Computed values

Q: What does HSE06 ΔSCF on r²SCAN+rVV10 geometries give for a C atom (bonded to 2 H, C and Zn) of intact adsorbed ZnEt2 on ZnO(0001) (wurtzite, hydroxylated, 5.6 bridging OH/nm²) (coverage = 0.92/nm2) (remark: its lab check passed, but had no case like this; the slab has an unscreened polarization field; the slab's own field lowers the top's lines by roughly 0.2 eV against the substrate's; at best metastable, as a reacted form is lower; a bond of the surface opens)?
A: The core-level C 1s binding energy (from the vacuum level of the adsorbate-free surface, calibrated to one measured line) is 287.24 eV.

Q: What does r²SCAN ΔSCF on r²SCAN+rVV10 geometries give for a C atom (in C4H10AlO; bonded to 3 H and Al) of the adsorbed product of the step O-H* + AlMe2(OiPr) → O-AlMe(OiPr)* + CH4 on hydroxylated (001) surface of monoclinic ZrO₂ with 7.5 bridging OH groups per nm² (coverage = 0.93/nm2) (remark: its lab check passed, but had no case like this; the product may have lower forms)?
A: The core-level C 1s binding energy (from the vacuum level of the adsorbate-free surface, calibrated to one measured line) is 288.15 eV.

Task: estimate the r²SCAN ΔSCF on r²SCAN+rVV10 geometries result for a C atom (in a molecule with no bond to the surface; bonded to 2 H and 2 C) of intact adsorbed (3-aminopropyl)triethoxysilane on low-cristobalite SiO₂ (101) facet carrying trimethylsilyloxy groups at 2.4/nm² and OH at 2.4/nm² (coverage = 0.61/nm2) (remark: its lab check passed, but had no case like this; one of several forms of this termination).
Answer: core-level C 1s binding energy (from the vacuum level of the adsorbate-free surface, calibrated to one measured line) 289.70 eV

Q: What does PBEsol ΔSCF on r²SCAN+rVV10 geometries give for a C atom (in C2H6In; bonded to 3 H and In; one of 2 alike) of the adsorbed product of the step InMe3 → InMe2* + Me* on Co(0001) (clean surface) (coverage = 1.19/nm2) (remark: its lab check passed, but had no case like this; the product may have lower forms)?
A: The core-level C 1s binding energy (from the Fermi level, calibrated to one measured line) is 283.04 eV.

Q: What does r²SCAN ΔSCF on r²SCAN+rVV10 geometries give for a C atom (bonded to 3 H and Si; C-Si 1.85 Å; one of 5 alike) of intact adsorbed SiMe3(NHSiMe3) on bare β-Si₃N₄ (0001) surface (coverage = 0.67/nm2) (remark: its lab check passed, but had no case like this; the surface is metastable, as it has a lower form; at best metastable, as a reacted form is lower)?
A: The core-level C 1s binding energy (from the vacuum level of the adsorbate-free surface, calibrated to one measured line) is 290.25 eV.

Q: What does PBEsol ΔSCF on r²SCAN+rVV10 geometries give for a C atom (bonded to 3 H and C; one of 2 alike) of intact adsorbed Et2S on Cu(111) (clean surface) (coverage = 1.14/nm2) (remark: its lab check passed, but had no case like this; the hole is probably overscreened in this small cell)?
A: The core-level C 1s binding energy (from the Fermi level, calibrated to one measured line) is 285.35 eV.

Task: estimate the PBEsol ΔSCF on r²SCAN+rVV10 geometries result for a C atom (in CF; bonded to F, and to O and Al of the surface) of reacted CF2 (split into CF (on Al and O) and F (on Al)) on amorphous Al2O3 with 7.2 F per nm² (coverage 0.90 per nm²) (remark: its lab check passed, but had no case like this; one small patch, and a learned potential made the glass; the surface is metastable, as it has a lower form; other products may be lower; less sure, as electrons probably drifted into a level that the hole pulls down).
Answer: core-level C 1s binding energy (from the vacuum level of the adsorbate-free surface, calibrated to one measured line) 295.59 eV

Q: What does HSE06 ΔSCF on r²SCAN+rVV10 geometries give for a C atom (bonded to H and 2 C; one of 3 alike) of intact adsorbed pyridine on aminated (001)-oriented monoclinic HfO₂ with surface densities of 3.8 nm⁻² for bridging NH₂ and 3.8 nm⁻² for bridging OH (coverage = 0.95/nm2) (remark: its lab check passed, but had no case like this; the surface is metastable, as it has a lower form; less sure, as electrons probably drifted into a level that the hole pulls down)?
A: The core-level C 1s binding energy (from the vacuum level of the adsorbate-free surface, calibrated to one measured line) is 290.39 eV.

Q: What does r²SCAN ΔSCF on r²SCAN+rVV10 geometries give for a C atom (in C6H18N3Ti; bonded to 3 H and N; one of 6 alike) of the adsorbed product of the step O-H* + Ti(NMe2)4 → O-Ti(NMe2)3* + HNMe2 on hydroxylated β-Ga2O3(010), with 5.8 terminal OH and 5.8 bridging OH per nm² (coverage 0.73 per nm²) (remark: its lab check passed, but had no case like this; the product may have lower forms)?
A: The core-level C 1s binding energy (from the vacuum level of the adsorbate-free surface, calibrated to one measured line) is 290.52 eV.

Task: estimate the r²SCAN ΔSCF on r²SCAN+rVV10 geometries result for a C atom (bonded to 2 F and C, and to Ge of the surface; C-F 1.36 to 1.37 Å, C-C 1.50 Å, C-surface Ge 2.03 Å) of intact adsorbed hexafluorobutadiene on clean Ge(100)-p(2×2) with buckled dimers (coverage = 0.78/nm2) (remark: its lab check passed, but had no case like this).
Answer: core-level C 1s binding energy (from the vacuum level of the adsorbate-free surface, calibrated to one measured line) 293.47 eV

Q: What does r²SCAN ΔSCF on r²SCAN+rVV10 geometries give for a C atom (bonded to H and 2 C; one of 2 alike) of intact adsorbed pyridine on adsorbate-free Si(111) (2×2) surface with adatoms and rest atoms (coverage = 0.65/nm2) (remark: the real surface's full reconstruction is left out)?
A: The core-level C 1s binding energy (from the vacuum level of the adsorbate-free surface, calibrated to one measured line) is 288.86 eV.

Q: What does RPBE ΔSCF on r²SCAN+rVV10 geometries give for a C atom (in C6MoO5; bonded to Mo, and to 3 Al of the surface) of reacted Mo(CO)6 (split into C6MoO5 (on Al) and O (on Al)) on Al(111) (clean surface) (coverage = 0.91/nm2) (remark: its lab check passed, but had no case like this; other products may be lower)?
A: The core-level C 1s binding energy (from the Fermi level, calibrated to one measured line) is 281.57 eV.

Task: estimate the PBEsol ΔSCF on r²SCAN+rVV10 geometries result for a C atom (bonded to 3 H and N; C-N 1.44 Å; one of 2 alike) of intact adsorbed Hf(NMe2)4 on hydroxylated MgO(111) surface with 13.1 bridging OH groups per nm² (coverage = 1.09/nm2) (remark: its lab check passed, but had no case like this).
Answer: core-level C 1s binding energy (from the vacuum level of the adsorbate-free surface, calibrated to one measured line) 288.52 eV

Task: estimate the PBEsol ΔSCF on r²SCAN+rVV10 geometries result for a C atom (bonded to 3 H and Pt, and to W of the surface) of intact adsorbed Pt(MeCp)Me3 on W(110) (clean surface) (coverage = 0.88/nm2) (remark: its lab check passed, but had no case like this; partly dissociated, with a bond stretched by over 18%; at best metastable, as a reacted form is lower).
Answer: core-level C 1s binding energy (from the Fermi level, calibrated to one measured line) 283.71 eV

Q: What does r²SCAN ΔSCF on r²SCAN+rVV10 geometries give for a C atom (bonded to 3 H and Ga; one of 3 alike) of intact adsorbed GaMe3 on clean anatase TiO₂(101) (coverage = 0.86/nm2) (remark: its lab check passed, but had no case like this)?
A: The core-level C 1s binding energy (from the vacuum level of the adsorbate-free surface, calibrated to one measured line) is 288.33 eV.

Task: estimate the HSE06 ΔSCF on r²SCAN+rVV10 geometries result for a C atom (in C4H10AlO; bonded to H, O and 2 C) of reacted AlMe2(OiPr) (split into C4H10AlO (on Al and N) and CH3 (on Al)) on bare, unpassivated (101̄0) AlN (coverage = 0.59/nm2) (remark: its lab check passed, but had no case like this; other products may be lower).
Answer: core-level C 1s binding energy (from the vacuum level of the adsorbate-free surface, calibrated to one measured line) 291.72 eV

Q: What does RPBE ΔSCF on r²SCAN+rVV10 geometries give for a C atom (in C9H9O3Ru; bonded to O and Ru, and to Pt of the surface; C-O 1.17 Å, C-Ru 2.18 Å, C-surface Pt 2.02 Å) of the adsorbed product of the step Ru(dmbd)(CO)3 → C9H9O3Ru* + H* (Ru(dmbd)(CO)3 dissociates at a C-H bond of one of the diene's methyls; dmbd = 2,3-dimethylbutadiene) on Pt(111), with a quarter layer of O in fcc hollows (2×2) (coverage 0.94 per nm²) (remark: its lab check passed, but had no case like this; the program warned about the relaxation's electronic state; the product may have lower forms)?
A: The core-level C 1s binding energy (from the Fermi level, calibrated to one measured line) is 285.43 eV.

Task: estimate the r²SCAN ΔSCF on r²SCAN+rVV10 geometries result for a C atom (bonded to 3 H and N) of intact adsorbed MeNH2 on Mo(110) (clean surface) (coverage = 0.89/nm2) (remark: its lab check passed, but had no case like this).
Answer: core-level C 1s binding energy (from the Fermi level, calibrated to one measured line) 285.98 eV

Q: What does r²SCAN ΔSCF on r²SCAN+rVV10 geometries give for a C atom (bonded to H and 2 C, and to Ru of the surface; C-C 1.44 to 1.45 Å, C-surface Ru 2.42 Å) of intact adsorbed Mo(C6H6)2 on Ru(0001) (clean surface) (coverage = 0.99/nm2) (remark: its lab check passed, but had no case like this; partly dissociated, with a bond stretched by over 18%; at best metastable, as a reacted form is lower)?
A: The core-level C 1s binding energy (from the Fermi level, calibrated to one measured line) is 284.51 eV.

Q: What does PBEsol ΔSCF on r²SCAN+rVV10 geometries give for a C atom (bonded to 2 H, N and C) of intact adsorbed HNEtMe on Rh(111) (clean surface) (coverage = 1.01/nm2) (remark: its lab check passed, but had no case like this)?
A: The core-level C 1s binding energy (from the Fermi level, calibrated to one measured line) is 285.59 eV.